* β-phase Si3N4 (0001) surface functionalized with NH2 at 6.0 groups/nm² and NH at 6.0 groups/nm², etch step (*N)2(*NH)SiF + HF(g) + H2O(g) → (*N)2SiF2···*NH2 + H2O(g) (HF adding across the Si-N back bond (to *NH), with H2O as the proton's relay; biaxially strained by -4%), simulation cell of 1.38 nm²: transition-state theory on RPBE//r2SCAN+rVV10 (remark: r2SCAN+rVV10 missed its lab check on barriers; other bonds change too) log10(k/s⁻¹) for barrier crossing from the adsorbed state at 25 °C -15.3, log10(k/s⁻¹) for barrier crossing from the adsorbed state at 250 °C -3.5, log10(k/s⁻¹) for barrier crossing from the adsorbed state at 600 °C 2.7
* reaction SiH3CH3* → SiH2CH3* + H* on Si-terminated MnP-type RhSi(011) (axes b < a < c) precovered with 4.4 CH2CHCH2 per nm², in-plane cell area 1.58 nm²: optB88-vdW//rev-vdW-DF2 (remark: the same calculation in rev-vdW-DF2 missed its lab check on clean surfaces' barriers; the barrier may be too high, as the path starts above the reactants' lowest state; the saddle is mainly another motion than the bond's breaking) activation barrier relative to the adsorbed reactant 0.94 eV, reverse barrier referenced to the products adsorbed separately 1.15 eV, saddle-point energy with respect to the gaseous reactant 0.53 eV
* AlN:Mg,Zr (8.33 and 8.33 cat%, respectively), layered hexagonal structure with the layers fixed flat, +3% biaxial strain relative to the wurtzite phase's (0001) plane, one Al40Mg4Zr4N48 SQS cell: r2SCAN (remark: not checked against measurements) film energy relative to the wurtzite-type film 144.0 meV per formula unit
* fluorine at the coincidence interface joining the (111) face of copper to the tantalum-terminated (0001) face of trigonal Ta2N, substituting on the most compressed Cu site, one solute atom per 0.72 nm², matched at 13:9 surface cells, rotated by 13.9°, Ta2N strained by -1.2% and -1.2%: r2SCAN (remark: not checked against measurements; an idealized interface, with no sites tried inside the Ta2N) E_seg vs. substitutional solute in bulk Cu (E_seg < 0: segregation favored) -1.18 eV
* the reaction NiCp(NO)* → Ni(cyclo[CCHCHCHCH])(NO)* + H* on Al/Ni-terminated NiAl(110) precovered with 3.0 (Cp) per nm², 1.64 nm² cell: harmonic transition-state theory on rev-vdW-DF2 (remark: this method missed its lab check on clean surfaces' barriers; any barrier to entering the layer is left out; may be too fast, as any rise to the separated fragments isn't counted) log10 of the reactive sticking probability at 300 °C, assuming no blocking by the layer -5.9
* bare (110)-oriented W, band of the Mo-O stretch of O bonded to Mo and two W (mixed with the symmetric W-O stretch of O bonded to Mo and two W; one mode per cell) at the reacting site before the step MoO2Cl* → MoO2* + Cl* (earlier: MoO2Cl2 dissociates at its bond to Cl), in-plane cell area of 1.1 nm²: PBEsol (remark: such values missed their lab check in r2SCAN+rVV10; other bonds also changed, which the equation doesn't show) ν̃_harm 538 cm-1
* gaseous SnCl3(OSiH3), name: trichloro(siloxo)tin: G0W0@ωB97X-D3(BJ)//ωB97X-D3(BJ) binding energy of the occupied level numbered 1 from the HOMO, degenerate sets counted once 11.8 eV
* amorphous InGaZnO4 quenched at 270 K/ps, Ga atom (bonded to 4 O; 2.88 Å from the defect) at interstitial H (charge -1; as a hydroxyl; nearest metals In at 2.4 Å, In at 2.6 Å, Zn at 2.6 Å, Zn at 2.8 Å and Ga at 2.9 Å): LAK on r2SCAN geometries (remark: such values missed their lab check; a learned potential made the glass; it may ionize in a larger cell; metals trap two of the electrons, and in HSE06 such forms are almost never as stable as charge +1; includes a lasting rearrangement of the glass) ⁷¹Ga quadrupolar coupling constant C_Q 16.6 MHz
* CH3CH2OH* dissociation to CH3CH2O* and H* on the Ir(111) surface with 1.9 preadsorbed EtCp ligands per nm², in-plane cell area 1.61 nm²: rev-vdW-DF2 O–H distance in the transition state, breaking bond 1.43 Å, magnitude of the imaginary frequency at the transition state in the rigid-slab approximation 930 cm-1, net Bader charge on the adsorbate in the activated complex -0.26 e, ZPE correction to the forward barrier -0.17 eV
* SiHI2 adsorbed on Si-terminated tetragonal MoSi2(112) precovered with 8.1 Cl per nm², 1.24 nm² cell: r2SCAN+rVV10//rev-vdW-DF2 (remark: the same calculation in rev-vdW-DF2 missed its lab check on clean surfaces; the surface itself rearranges; the layer rearranges into a higher form than its reference, and a lower one may exist; the layer has a lower arrangement that the search missed; may include a further rebuilding of the surface) formation energy E_f with respect to gaseous HI, SiH4 and H2 -0.95 eV
* layer of SiO2 on top of Si3N4, N atom (bonded to 2 Si at 1.69 to 1.75 Å and 1 Al at 1.76 Å; bonded to the added Al; 3.0 Å into the amorphous Si3N4 from the interface) at a Si dangling bond (backed by three N) with Al in place of the Si (charge 0; 1.8 Å into the amorphous Si3N4 from the interface) in a stack: PBEsol ΔSCF on HSE06 geometries (remark: atoms' shifts narrowly missed their lab check; one small model of the interface) N 1s BE shift vs. the same atom without the defect -0.35 eV, initial-state N 1s binding energy shift relative to the same atom in the defect-free structure -0.26 eV, final-state term of ΔEB(N 1s) relative to the same atom in the defect-free model -0.09 eV
* monoclinic ZrO2, vanadium on the Zr site, charge +2, spin 1/2, about C1 symmetry, nucleus: Zr with 7 O at 2.03 to 2.23 Å, 2.22 Å from the atom with the most spin: PBEsol on HSE06 geometries (remark: a lower, rearranged state exists) ∫(ρ↑ − ρ↓) dV over the atom's Voronoi cell -0.009 electrons